formula & space group & case & functional & lowest optical phonon frequency at Γ (imaginary shown as negative) [cm^-1] \\
\hline
Si2Se3 & R-3m & on the lattice of Ge2Se3 & rVV10 & -75.39 \\
Li2HgSnSSe3 & Cm & - & PBEsol & 38.90 \\